Computed values

HSE predicts that a Si dangling bond (backed by one Ge, one O and one Si) with B in place of the Si near the interface of HfO2/SiO2 on Si0.75Ge0.25(001) strained to Si (Si₀.₇₅Ge₀.₂₅ side, 0.6 Å from interface 1, i.e. the upper (001) face of Si₀.₇₅Ge₀.₂₅ meeting SiO₂) (remark: one site in one model; not checked against measurements) has a passivation reaction energy (negative if exothermic) exchanging atoms with α-rhombohedral B and Si (Fermi level at mid-gap of Si0.75Ge0.25) of -0.41 eV.
r²SCAN predicts that a Si dangling bond (backed by three Si, a centre of the Pb family) with B in place of the Si near the interface of SiO₂/Si(001) interface (model 3) (at a depth of 0.9 Å in the Si from interface 1) (remark: one site in one model; not checked against measurements) has a passivation reaction energy (negative if exothermic) exchanging atoms with α-rhombohedral B and Si (Fermi level at mid-gap of Si) of 0.02 eV.